{"formula": "Sc-first Zr3Si5/Si interface with 1/3 Al in plane 2 and a doping concentration of 3 × 10²⁰ cm⁻³", "xc": "r2SCAN", "Schottky barrier to the conduction band [eV]": 0.498, "EF depth into the slab bands [eV]": 0.00, "decimal logarithm of the specific contact resistivity ρc on the p-doped semiconductor [Ω cm²]": -8.89}